Task: estimate the GGA-PBEsol result for the Σ3 (111) symmetric tilt grain boundary about the [11̄0] axis in CsCl-type NiAl, with Ti substituting for Al (1.76 at/nm² of solute) (remark: not checked against measurements).
Answer: minimum E_seg with respect to an equivalent bulk NiAl site (negative if bound) -0.30 eV